Calculated properties

compound, space group, case, functional, remark, result
hexagonal gallium nitride, -, "antimony incorporated on the gallium sublattice, net magnetization 0 μB (q = +2), 1 μB (q = +1)", DFT (r2SCAN), such energies were too low in their lab check, vertical photoionization energy (electron release from charge +1) 1.15 eV; vertical emission energy if radiative (hole capture at charge +1) 1.22 eV
hydrogen transfer from adsorbed CH2CHC to the Si-terminated TiSi(210) surface (b < c < a setting) to form adsorbed CHCHC, -, -, optB88-vdW//rev-vdW-DF2, not checked against measurements, reaction energy (each species adsorbed separately) 0.19 eV
Li2RhIn, F-43m, -, PBEsol + Boltzmann transport with electron-phonon scattering, the same calculation in r2SCAN missed its lab check on Hall coefficients for a constant mean free path, ordinary weak-field Hall coefficient at 295 K (negative if electron-like) 0.707 ×10⁻¹⁰ m³/C; phonon-limited Hall mobility at 295 K 9.1 cm²/(V s)
amorphous Al2O3 with 7.2 OH per 100 Å² of surface, -, "reaction InMe3 → InC2H6* + CH3* (InMe3 = trimethylindium), 1.11 nm² of surface per supercell", r²SCAN+rVV10, this method missed its lab check on barriers; one patch of a glass that a learned potential made; the slab has a lower form, transition-state energy (relative to the separated reactants) -0.96 eV
lone rhodium adatom at an A step on Rh(111) whose edge has magnesium in every second site, -, -, transition-state theory on RPBE with PBEsol's prefactor, "the same calculation in r2SCAN+rVV10 missed its lab check on barriers; the adatom is metastable, as it's lower once it enters or rearranges the surface; the added element's arrangement is assumed", rate per path of hopping on the terrace (25 °C) 3.3e+09 s⁻¹; rate per path of hopping on the terrace (100 °C) 1.2e+10 s⁻¹; rate per path of hopping on the terrace (250 °C) 5.5e+10 s⁻¹
polar orthorhombic (Pca21) Hf0.5Zr0.5O2 with Mg on 3.12% of the cation sites and compensating vacancies on 1.56% of the O sites, -, "(111) film at -1% biaxial strain, one quasi-random Zr16Hf15MgO63 cell, uniform polarization reversal with the polar and spacer layers swapping roles", DFT (r2SCAN), the same calculation in r2SCAN+rVV10 missed its lab check; real films switch at far lower fields, intrinsic coercive field from the path's steepest slope (forward) 10.8 MV/cm; intrinsic coercive field from the path's steepest slope (backward) 8.4 MV/cm
clean (111) surface of iridium, -, "reaction BuSH → SBu* + H* (by S-H scission; BuSH = butanethiol), 1.02 nm² of surface per supercell", optB88-vdW//r²SCAN+rVV10, not checked against measurements, reaction energy (from the separated reactants to the adsorbed products) -2.36 eV
L12 Al3Sc(111) / 7 atomic planes of Ta-terminated rock-salt TaN(111) / L12 Al3Sc(111) junction, -, "bottom layer first, near-coincidence cell with 4, 13 and 4 surface unit cells, strain no more than 2.1%, twist angles between neighbouring crystals' close-packed directions θ1 = 14°, θ2 = 14°, leads mutually twinned", PBEsol + Landauer transport, the same calculation in r2SCAN missed its lab check on sharp joins of pure metals; an idealized interface, specific resistance 3.73 fΩ m²; mean electron reflection probability 66.7 %; Landauer conductance per area 0.1788 ×10¹⁵ S/m²
baddeleyite-type hafnia, -, "lanthanum incorporated on the hafnium sublattice adjacent to the hydrogen interstitial, net magnetization 2 μB (q = +2), 1 μB (q = +1)", HISS, "the same atoms are lower as another defect; the host also self-traps holes; from an extrapolated curve; such barriers missed their lab check, and real ones can be far lower", classical capture barrier from the configuration-coordinate curves (hole capture at charge +1) 0.07 eV; Marcus capture barrier (hole capture at charge +1) 0.07 eV
dimolybdenum nitride, I4_1/amd, "random distribution of nitrogen vacancies, 3.1 defects per 100 lattice sites, i.e. 9% of the N sublattice", DFT-PBEsol, "the perfect host distorts too; even the perfect host changes shape in PBEsol, so it may not keep this structure", typical distance from N to the nearest N 2.82 Å; typical distance from N to the nearest Mo 2.08 Å; typical distance from Mo to the nearest Mo 2.73 Å
wurtzite CoO(0001) with 5.7 bridging OH per nm² (a model of native cobalt oxide), -, "reaction [C4H9S]* + Hf(NMe2)4 → NMe2* + [C4H9S]Hf(NMe2)3 (Hf(NMe2)4 = tetrakis(dimethylamido)hafnium) at a full inhibitor layer of butanethiol (bound by BuSH + OH* → C4H9S* + H2O; 5.7 per nm²), A = 1.40 nm², P = 10 Pa", transition-state theory on HSE06-D3(BJ)//r²SCAN+rVV10, "not checked against measurements; from a constrained structure, not a true saddle; with estimated vibrations", Arrhenius activation energy of the reaction from the adsorbed state (250 °C) 7.86 eV; log10 of the rate constant of the reaction from the adsorbed state in s⁻¹ (250 °C) -65.8; log10 of the reaction probability per collision (250 °C) -80.9
amorphous InGaZnO4, -, "O atom (bonded to 1 Ga and 2 Zn; 1.80 Å from the defect) at interstitial H (charge -1; as a hydroxyl; nearest metals Zn at 2.1 Å, Ga at 2.4 Å, In at 2.5 Å, Zn at 2.6 Å and Zn at 2.7 Å)", HSE06 on r²SCAN geometries, "such values missed their lab check; a learned potential made the glass; metals trap two of the electrons, and in HSE06 such forms are almost never as stable as charge +1; includes a lasting rearrangement of the glass", quadrupole coupling C_Q of ¹⁷O 5.23 MHz
silicon, Fd-3m, "(100) cleavage through a layer of substitutional As on Si sites, As coverage 1.69 atoms nm⁻² or 1 per 4 primitive 1×1 cells, no net cell charge, cleavage through a 1.36 Å interlayer gap", HSE06 on r²SCAN geometries, not checked against measurements, "change in the relaxed work of separation per As atom (its segregation energy from the crystal to the new surface, negative if it embrittles) -1.71 eV; relative change in the relaxed work of separation (from the pure crystal's) -16.2 %; relaxed work of separation (both faces together) 2.41 J/m²"
gaseous BeCl, -, name: beryllium monochloride, binary-encounter-Bethe (BEB) theory on Hartree-Fock orbitals with an ωB97M-V threshold, not checked against measurements, total electron-impact ionization cross section at 70 eV 5.31 Å²; total electron-impact ionization cross section at 100 eV 4.95 Å²; total electron-impact ionization cross section at 200 eV 3.70 Å²; total electron-impact ionization cross section at 500 eV 2.08 Å²; total electron-impact ionization cross section at 1000 eV 1.24 Å²
amorphous ternary oxide containing indium and zinc in a mole ratio of 2 to 1, -, "In atom (bonded to 5 O; 3.99 Å from the defect) at an O vacancy holding one H (charge -1; as H on metal; the missing O was bonded to 3 In and 1 Zn; nearest metals Zn at 1.8 Å, In at 1.8 Å, In at 2.2 Å, Zn at 2.9 Å and In at 3.2 Å)", DFT (r2SCAN), "such values missed their lab check, which had only other elements; a learned potential made the glass; it may ionize in a larger cell; metals trap two of the electrons, and in HSE06 such forms are almost never as stable as charge +1", quadrupole coupling C_Q of ¹¹⁵In -148 MHz; field-gradient asymmetry η 0.16
clean (-111) face of ZrO2 in the monoclinic phase, -, "surface O atom (bonded to 2 Zr, and to C of the adsorbate; 0.1 Å above the adsorbate-free surface's top heavy atom) beside intact adsorbed Mo(CO)6, surface coverage 0.75 nm⁻²", HSE06 ΔSCF on r²SCAN+rVV10 geometries, "its lab check passed, but had no case like this", "core-level O 1s binding energy (from the vacuum level of the adsorbate-free surface, calibrated to one measured line) 536.44 eV; core-level O 1s binding-energy shift (relative to the substrate's own line) 1.26 eV"